DFT results

We ran DFT-r2SCAN on tetragonal Cs$_2$MoF$_5$ (space group P4/mmm, no. 123) and found that its net moment is 0.00 μB/atom.

We ran DFT-HSE06 on cubic DyAgCu$_4$ (space group F$\bar{4}$3m, no. 216) (remark: doubtful: the cells may be in different spin or electronic states, so their differences needn't come from the stated change) and found that its net moment is 0.80 μB/atom. Measurements on DyAgCu4 (F-43m) find a saturation moment per atom of 1.47 μB (AuBe5 type, polycrystal, 4.2 K, extrapolated to infinite field, Faraday magnetization).

We ran DFT-r2SCAN on hexagonal MgFe$_6$As$_4$ (space group P$\bar{6}$m2, no. 187) and found that its net moment is 1.09 μB/atom.

We ran r2SCAN+D3(BJ) on monoclinic OsHBr$_2$Cl$_4$ (space group C2/m, no. 12) and found that its net moment is 0.38 μB/atom.

When orthorhombic FeCo$_2$Pt$_5$ (space group Cmmm, no. 65) is calculated with HISS, the net moment is 1.24 μB/atom.

We ran DFT-PBEsol on monoclinic Au$_2$AgCo$_2$Zn$_2$ (space group C2/m, no. 12) (remark: doubtful: it relaxed to a cell whose proportions differ from the given one's by over 8%) and found that its net moment is 0.38 μB/atom.

We ran LDA+U on monoclinic Au$_2$Co$_2$TeO$_6$ (space group C2/m, no. 12) and found that its net moment is 0.54 μB/atom.

We ran DFT-r2SCAN on rhombohedral Ti$_3$Cr$_2$C$_2$N$_3$ (space group R3m, no. 160) and found that its net moment is 0.47 μB/atom.

We ran DFT (LDA) on monoclinic Li$_3$NpS$_4$ (space group C2/c, no. 15) and found that its net moment is 0.25 μB/atom.

When monoclinic Mn$_4$As$_3$ (space group C2/m, no. 12) is calculated with DFT-r2SCAN (remark: not the ground state), the net moment is 2.21 μB/atom.

We ran DFT-PBEsol on TiAu2Zn (space group P4/mmm) and found that its net moment is 0.19 μB/atom.

When tetragonal Pr$_2$Zr$_2$O$_5$S$_2$ (space group I4/mmm, no. 139) (at 2.5 GPa) is calculated with DFT-PBEsol, the net moment is 0.36 μB/atom.

We ran optB88-vdW on orthorhombic MnFePtNi (space group Imm2, no. 44) and found that its net moment is 0.00 μB/atom.

When trigonal BaMoAsO$_6$ (space group P$\bar{3}$1m, no. 162) is calculated with OFR2, the net moment is 0.11 μB/atom.

When ZrFe2Sn (space group Fm-3m) (on the lattice of ZrRu2Sn) is calculated with DFT-PBEsol, the net moment is 0.70 μB/atom.

When tetragonal CrAl (space group I4$_1$/amd, no. 141) is calculated with DFT-r2SCAN, the net moment is 1.64 μB/atom.

When CaVS3 (space group Pnma) is calculated with OFR2, the net moment is 0.20 μB/atom.

We ran DFT-r2SCAN on rhombohedral GeMoF$_6$ (space group R$\bar{3}$, no. 148) and found that its net moment is 0.25 μB/atom.

We ran DFT-PBEsol on FeNi4Cu2 (space group C2/m) and found that its net moment is 0.65 μB/atom.

When tetragonal C$_4$H$_{12}$Cl$_2$CoN$_{20}$ (space group P4nc, no. 104) is calculated with DFT-HSE06, the net moment is 0.03 μB/atom.

When CePd2Al3In5 (space group Cm) (-3% biaxial strain in the (100) plane) is calculated with DFT-PBEsol, the net moment is 0.09 μB/atom.

When orthorhombic MnFePtPd (space group Imm2, no. 44) (in the MnFePtNi lattice) is calculated with optB88-vdW, the net moment is 0.00 μB/atom.

When monoclinic Re$_3$Fe$_2$Co$_3$ (space group Pm, no. 6) is calculated with DFT-PBEsol, the net moment is 0.00 μB/atom.

We ran TM on tetragonal PrAgAl$_3$ (space group I4mm, no. 107) (remark: doubtful: the cell isn't fully relaxed) and found that its net moment is 0.47 μB/atom.